{"compound": "Al2O3", "space_group": "Cmc2_1", "method": "r2SCAN", "K0 [GPa]": 93, "expt.": "Al2O3 (phase not stated): bulk modulus 254 GPa (298 K, adiabatic)"}
{"compound": "Pr5GdO8", "space_group": "P3m1", "method": "r2SCAN", "K0 [GPa]": 102}
{"compound": "Li5InTe4", "space_group": "P-42m", "method": "r²SCAN+rVV10", "K0 [GPa]": 28}
{"compound": "YFe2Ge2", "space_group": "I4/mmm", "method": "r2SCAN", "K0 [GPa]": 113}
{"compound": "V2Ni2In", "space_group": "P4/mbm", "method": "r2SCAN", "K0 [GPa]": 146}
{"compound": "GdTaO4", "space_group": "P2/c", "method": "r2SCAN", "K0 [GPa]": 159}
{"compound": "(NO2)Zr6(SO4)5F15", "space_group": "P1", "method": "r2SCAN", "K0 [GPa]": 11}
{"compound": "Fe3TeI5", "space_group": "Cm", "method": "r²SCAN+U+rVV10", "K0 [GPa]": 21}